Calculated properties

With r²SCAN with HSE06 band edges, we obtain for Lu3Si5 on N-terminated diamond(111) (remark: this method failed its lab check) an Ec − EF at the interface of 1.53 eV and an EF − Ev at the interface of 3.76 eV.

With r²SCAN+rVV10, we obtain for ZrC(001) with an Os(0001) overlayer a work of separation of 3.34 J/m^2, a min(W_sep, 2γ_metal) of 3.34 J/m^2, a θc of 95 deg and a film–substrate separation of 1.54 Å.

Calculations on a crystalline Mo3Nb gate electrode on amorphous Al2O3, interfacial oxygen 2 nm⁻² with r²SCAN with HSE06 band edges (remark: a learned potential made the glass; doubtful) yield an EF − Ev at the interface of 4.164 eV.

With r²SCAN+rVV10, we obtain for SrAg5(0001) [P6/mmm] on a MoN(11-20) [P6_3mc] substrate a work of separation of 2.52 J/m^2, a d_min (film–substrate) of 2.52 Å and an interfacial contact potential of -0.39 eV.

With r²SCAN+rVV10, we obtain for the CuAlSe2(110) [I-42d]/Ga2AsP(112) [P-4m2] [zincblende (110)] heterointerface, coincidence cell 2 (remark: not checked against measurements) a valence band offset ΔEv (positive if lower in Ga2AsP) of 0.00 eV and a conduction band offset ΔEc (positive if lower in Ga2AsP) of 0.13 eV.

With r²SCAN+rVV10, we obtain for TiSi2(001) [Cmcm] on a TaBO4(110) [I4_1/amd] substrate a d_min (film–substrate) of 1.75 Å and a dipole potential step across the interface of -0.74 eV.

Calculations on NiSi(111) with a Rh(111) overlayer with r²SCAN+rVV10 yield a film–substrate separation of 1.58 Å.

With r²SCAN+rVV10, we obtain for CdSe(110) [F-43m] on a Dy2O3(110) [Ia-3] substrate a work of separation of 0.68 J/m^2, a d_min (film–substrate) of 2.20 Å and a dipole potential step across the interface of 1.42 eV.